First-principles data

4H-silicon carbide (P6_3mc), Be-on-Si substitution adjacent to a N-on-C substitution (Be_{Si}–N_{C}), 4H polytype, charge 0, spin 1/2, on the hexagonal site of C and the hexagonal site of Si, about Cs symmetry, nucleus: Be with 2 C at 1.81 to 1.82 Å and 1 N at 1.89 Å, part of the defect, 2.22 Å from the atom with the most spin
functional: HSE06 hybrid DFT
smallest in absolute value of the three ⁹Be principal hyperfine couplings: 0.79 MHz
intermediate-magnitude principal ⁹Be hyperfine value: 5.68 MHz
principal hyperfine value of Be-9, largest in magnitude: 5.88 MHz